Simulation summary

[r²SCAN] MnCoRhGa (F-43m) (remark: without LO-TO splitting): highest phonon wavenumber at q = 0 (without LO–TO splitting) = 258 1/cm
[r²SCAN] L12 LaPd3 (Pm-3m) (remark: without LO-TO splitting): highest phonon wavenumber at q = 0 (without LO–TO splitting) = 150 1/cm
[r²SCAN] Cs2S2O7 (C2/c) (remark: has imaginary modes; without LO-TO splitting): highest phonon wavenumber at q = 0 (without LO–TO splitting) = 1280 1/cm
[r2SCAN+U] SrFe2IrO6(O2) (P-1) (remark: has imaginary modes; without LO-TO splitting): highest phonon wavenumber at q = 0 (without LO–TO splitting) = 894 1/cm
[r²SCAN] K2Cd(N3)4 (C2/m) (remark: without LO-TO splitting): highest phonon wavenumber at q = 0 (without LO–TO splitting) = 2205 1/cm
[r2SCAN+rVV10] SnVS3 (Pnma) (remark: without LO-TO splitting): highest phonon wavenumber at q = 0 (without LO–TO splitting) = 373 1/cm
[r²SCAN] CeHf7O16 (P1) (remark: without LO-TO splitting): highest phonon wavenumber at q = 0 (without LO–TO splitting) = 729 1/cm
[r2SCAN+U] FeAlCrO4 (C2/c) (remark: without LO-TO splitting): highest phonon wavenumber at q = 0 (without LO–TO splitting) = 727 1/cm
[r²SCAN] AgCuIn2Sn2S8 (Imm2) (remark: without LO-TO splitting): highest phonon wavenumber at q = 0 (without LO–TO splitting) = 372 1/cm
[r²SCAN] ScNbIr2Sb2 (Pmn2_1) (remark: without LO-TO splitting): highest phonon wavenumber at q = 0 (without LO–TO splitting) = 274 1/cm
[r²SCAN] SmPd2Ge2 (I4/mmm) (remark: without LO-TO splitting): highest phonon wavenumber at q = 0 (without LO–TO splitting) = 248 1/cm
[r2SCAN+rVV10] As2OS2 (P1) (remark: without LO-TO splitting): highest phonon wavenumber at q = 0 (without LO–TO splitting) = 740 1/cm
[r2SCAN+rVV10] In2Te3 (Cm) (remark: has imaginary modes; without LO-TO splitting): highest phonon wavenumber at q = 0 (without LO–TO splitting) = 188 1/cm
[r2SCAN+U] CuNi3O4 (Cmmm) (remark: without LO-TO splitting): highest phonon wavenumber at q = 0 (without LO–TO splitting) = 541 1/cm
[r²SCAN] CuCoPtS4 (Imma) (remark: without LO-TO splitting): highest phonon wavenumber at q = 0 (without LO–TO splitting) = 410 1/cm
[r²SCAN] SrLa2SnO6 (R-3) (remark: without LO-TO splitting): highest phonon wavenumber at q = 0 (without LO–TO splitting) = 625 1/cm
[r²SCAN] Nb2GaC MAX phase (P63/mmc) (remark: without LO-TO splitting): highest phonon wavenumber at q = 0 (without LO–TO splitting) = 632 1/cm
[r²SCAN] Cu2MgF6 (Pnnm) (remark: without LO-TO splitting): highest phonon wavenumber at q = 0 (without LO–TO splitting) = 577 1/cm
[r2SCAN+rVV10] NbV3O10 (P-4m2) (remark: has imaginary modes; without LO-TO splitting): highest phonon wavenumber at q = 0 (without LO–TO splitting) = 983 1/cm
[r2SCAN+rVV10] AgBiSe3 (Cmcm) (remark: without LO-TO splitting): highest phonon wavenumber at q = 0 (without LO–TO splitting) = 241 1/cm
[r2SCAN+U] BaLaCrO4 (I4mm) (remark: without LO-TO splitting): highest phonon wavenumber at q = 0 (without LO–TO splitting) = 565 1/cm
[r²SCAN] Ca6NiN5 (P63/mcm) (remark: without LO-TO splitting): highest phonon wavenumber at q = 0 (without LO–TO splitting) = 685 1/cm
[r2SCAN+U] CaNiO3 (P63/mmc) (remark: has imaginary modes; without LO-TO splitting): highest phonon wavenumber at q = 0 (without LO–TO splitting) = 711 1/cm
[r2SCAN+U+rVV10] CoS2O6F2 (P-3) (remark: without LO-TO splitting): highest phonon wavenumber at q = 0 (without LO–TO splitting) = 1237 1/cm